Simulation summary

1. α-cristobalite SiO2(101) with 4.9 single silanols per nm², etch step (*NH)(*O)2SiF + HF(g) → (*NH)(*O)SiF2 + *OH (HF breaking the Si-O back bond; NH in place of one of the site's O neighbours), 1.63 nm² cell: HSE06-D3(BJ)//r2SCAN+rVV10 (remark: not checked against measurements) initial-state adsorption energy Ead (negative for binding) -0.63 eV, ΔE (separated reactants → product) 0.43 eV, reaction energy at the most favourable site found (product relative to separated reactants) -0.28 eV
2. Cl-terminated Si(001)-(2×1) under +1.5% in-plane strain, reaction GeH4(g) + Cl* → H* + GeH3Cl(g) (exchange with a surface group; the two bonds swap partners) at a surface Si atom, 2.44 nm² simulation cell: HSE06-D3(BJ)//r2SCAN+rVV10 (remark: not checked against measurements) pre-reaction adsorption energy, negative when bound -0.18 eV, E(separated products) − E(separated reactants) 0.28 eV, energy of the adsorbed products relative to the separated reactants, before desorption 0.10 eV, desorption energy E_des (gaseous product) 0.19 eV